Computed values

Compound	Case	Functional	Remark	Result
Ni-substituted m-phase HfO$_{2}$ (P21/c) with a Ni cation fraction of 3.12% and a compensating O-vacancy fraction of 1.56%	fully relaxed, single Hf$_{31}$NiO$_{63}$ SQS	LDA	not checked against measurements	E − E_Pca2_1 -42.0 meV per formula unit
gas-phase ligand exchange between InF₃ and AlCl₃ to form InClF₂ and AlCl₂F	-	CCSD(T)//ωB97X-D3(BJ)	not checked against measurements	enthalpy of reaction at 298 K -88.3 kJ/mol